Calculated properties

crystal, space group, method, directional harmonic mean hole mass ⟨1/mh*⟩⁻¹ [m0]
Mg2SnSe4, I-42m, r2SCAN+SOC, 0.557